Calculated properties

| Crystal | Symmetry | System | Theory | Remark | Result |
|---|---|---|---|---|---|
| Li2TaNbO6 | R3 | neutral Nb-on-Ta antisite, 40-atom cell, from the pure elements | PBE | doubtful | defect formation energy 0.5 eV |
| D019 Cd3Mg | - | cadmium-site lithium, 1 in 18 | PBEsol | doubtful | substitution energy -0.5 eV |
| MoRuCoPtSi8 | P2/m | - | LDA | - | volume 14 Å³/atom |
| LaCuAl3 | I4mm | - | PBEsol | - | density of states within about 0.2 eV of the Fermi level 0.282 states/eV per atom |